## InAlAs2 (P-3m1)
r2SCAN meta-GGA results
remark: doubtful
electronic DOS in a window of about ±0.4 eV centered on the Fermi energy: 0.325 states/eV per atom

## VCrCSi (R3m)
r2SCAN meta-GGA results
electronic DOS in a window of about ±0.4 eV centered on the Fermi energy: 0.493 states/eV per atom
spin polarization near E_F: 0.55 %
maximum local spin moment: 2.453 Bohr magnetons

## InAl5As6 (P-3m1), Al-site Pb (site 2 of 3), x_Pb = 5%
RPBE results
electronic DOS in a window of about ±0.4 eV centered on the Fermi energy: 0.274 states/eV per atom

## Heusler TiFe2Sn
rSCAN results
electronic DOS in a window of about ±0.4 eV centered on the Fermi energy: 0.284 states/eV per atom

## HfTa3O8 (C2/m)
DFT (PBEsol) results
electronic DOS in a window of about ±0.4 eV centered on the Fermi energy: 0.439 states/eV per atom

## CSi3 (R-3m), C-site P, 1 out of 8
GFN1-xTB (tight binding) results
electronic DOS in a window of about ±0.4 eV centered on the Fermi energy: 0.141 states/eV per atom

## Hf3Zr (Pmm2)
r²SCAN+SOC results
electronic DOS in a window of about ±0.4 eV centered on the Fermi energy: 0.827 states/eV per atom

## LiWO3 (R-3c)
DFT (PBEsol) results
electronic DOS in a window of about ±0.4 eV centered on the Fermi energy: 0.276 states/eV per atom